## Cd2SnSiP4 in I-4, (0 0 1)-oriented surface, terminated by a half-occupied layer of CdSn over 2 P, from the bulk band edges
HSE06 hybrid DFT results
VBM depth below vacuum: 4.75 eV

## MnZr(BO3)2 in R-3, (01-12) surface, ending in half a plane of O over half a plane of B2O2, half a plane of O and MnZr, from the bulk band edges
r2SCAN+U results
VBM depth below vacuum: 6.88 eV

## CoMnV4O12 in P1, (011) surface, ending in 4 O over 2 V and 2 O, from the bulk band edges
r2SCAN+U results
VBM depth below vacuum: 7.93 eV

## ullmannite-type BiIrS, (1 0 0)-oriented surface, terminated by BiS over Ir, from the bulk band edges
HSE06 hybrid DFT results
VBM depth below vacuum: 5.22 eV